Compound; Space group; Case; experiment; Functional; Remark; Surface energy [J/m2]
PdFeSi4; R-3m, no. 166; (11-20) surface plane, 3.8 Å slab; -; LDA; doubtful: it includes the strain energy of another functional's geometry; 1.67
ThSbTe; P4/nmm, no. 129; (100) surface plane, 6.6 Å slab; -; r²SCAN; -; 0.84
LaNaO2; I4_1/amd, no. 141; (110) surface plane, 6.8 Å slab; -; PBE+rVV10L; doubtful: it includes the strain energy of another functional's geometry; 1.25
InAuTe2; P3m1, no. 156; (11-20) surface plane, 6.8 Å slab; -; PBEsol; -; 0.20
hcp Cu; P63/mmc; (10-11) surface, 7.9 Å film; Cu (Fm-3m): mean surface energy = 1.725 J/m² (crystal-vapour); PET-OMat-S (machine-learned potential); -; 1.52
Mg2Cd; Cmcm; (001) surface, 5.0 Å film; -; PBE; -; 0.55
CaC2-type LuC2; -; (100) surface plane, 8.8 Å slab; -; SevenNet-0 (machine-learned potential); -; 0.95
Ge5SSeTe3; Cm; (010) surface, 6.2 Å film; -; PET-OMAD-S (machine-learned potential); -; 0.49
cristobalite-like GeSe2; I-42d, no. 122; (110) surface plane, 8.2 Å slab; -; PET-OMat-S (machine-learned potential); -; 0.39
B2 AlNi; -; (110) surface plane, 12.3 Å slab; -; PBEsol; doubtful: it includes the strain energy of another functional's geometry; 1.85
Ge2N2O; Cmc2_1, no. 36; (010) surface plane, 5.8 Å slab; -; PET-OMAD-S (machine-learned potential); -; 1.57
B11 CuTi; -; (100) surface plane, 4.7 Å slab; -; LDA; -; 2.69
ordered Cd0.5Zn0.5Se; R3m, no. 160; (11-20) surface plane, 6.2 Å slab; -; PET-OMat-S (machine-learned potential); -; 0.28
ordered Na2S0.5Se0.5; P4/mmm, no. 123; (101) surface plane, 3.8 Å slab; -; PBE+D3(BJ); doubtful: it includes the strain energy of another functional's geometry; 0.39
rock-salt GeC; Fm-3m, no. 225; (001) surface plane, 10.8 Å slab; -; PET-OMat-S (machine-learned potential); -; 0.71
Zn3Ge; I4/mmm, no. 139; (100) surface plane, 8.1 Å slab; -; PBE; -; 0.53
half-Heusler FeTaSb; F-43m, no. 216; (110) surface plane, 18.9 Å slab; -; PBE; doubtful; 2.04
NiPtSi2; Pmc2_1, no. 26; (010) surface plane, 5.9 Å slab; -; SevenNet-0 (machine-learned potential); -; 1.62
hcp Pb; P63/mmc; (0001) surface, 14.9 Å film; Pb (fcc, Fm-3m): mean surface energy = 0.61 J/m² (best value, extrapolated to 0 K); MEAM (force field); -; 0.35
TiHfGeSi3; C2, no. 5; (100) surface plane, 4.3 Å slab; -; PET-OMat-S (machine-learned potential); -; 1.33
Si5C; Imm2, no. 44; (100) surface plane, 3.5 Å slab; -; PBEsol; -; 1.12
Al2LiNaSe4; C222_1, no. 20; (110) surface plane, 13.2 Å slab; -; PBEsol; -; 0.30
In2CuPS2; I-4m2, no. 119; (100) surface plane, 8.0 Å slab; -; PBEsol; -; 0.56
ZrNbCN; P4/mmm, no. 123; (110) surface plane, 6.7 Å slab; -; r²SCAN; doubtful: it includes the strain energy of another functional's geometry; 1.51